DFT results

Calculations on a film, in (001) orientation, of Au2Ga5 (about 10 Å thick (on the ordered crystal's own axes), with Cu for the outermost Au) with LDA (remark: doubtful) yield a DOS near EF (about ±0.2 eV) of 0.288 states/eV per atom.
Calculations on rhombohedral Ta3Mo4(0001) (R-3m) (19.5 Å film) with r2SCAN+SOC yield a DOS near EF (about ±0.2 eV) of 0.679 states/eV per atom.
Calculations on the (001) surface of VAl12 (Im-3) (3.8 Å film) with PBEsol yield a DOS near EF (about ±0.2 eV) of 0.641 states/eV per atom and a highest spin magnetic moment among all atomic sites of 1.757 μB.
With r²SCAN, we obtain for orthorhombic Rh5Ge2Si(1 0 0) (Pbam) (5.4 Å film) a DOS near EF (about ±0.2 eV) of 0.843 states/eV per atom.
With PBEsol, we obtain for rhombohedral CoPd3Ni3(11-20) (R3m) (3.9 Å film) a DOS near EF (about ±0.2 eV) of 1.597 states/eV per atom, a spin polarization around the Fermi energy of -68.61 % and a highest spin magnetic moment among all atomic sites of 1.999 μB.
Calculations on NiAgCu2Al6 (P3m1) with LDA yield a DOS near EF (about ±0.2 eV) of 0.286 states/eV per atom.
Calculations on the (100) surface of Y5Bi4Te (I4/m) (9.8 Å film) with PBEsol (remark: doubtful) yield a DOS near EF (about ±0.2 eV) of 0.338 states/eV per atom.
Calculations on hexagonal ZrAuIn (P-62m) with HISS yield a DOS near EF (about ±0.2 eV) of 0.311 states/eV per atom.
Calculations on tetragonal Mg2Y3Ag (P4/mmm) with BLYP yield a DOS near EF (about ±0.2 eV) of 1.042 states/eV per atom.
Calculations on the (110) surface of Y2Nb2C3 (C2/m) (9.7 Å film) with v2-sregTM yield a DOS near EF (about ±0.2 eV) of 0.508 states/eV per atom.
With r²SCAN, we obtain for rhombohedral Ge4C (R-3m) a DOS near EF (about ±0.2 eV) of 0.053 states/eV per atom.
Calculations on the (110) surface of Sc3Te2Se2 (C2/m) (11.1 Å film) with r²SCAN yield a DOS near EF (about ±0.2 eV) of 0.304 states/eV per atom.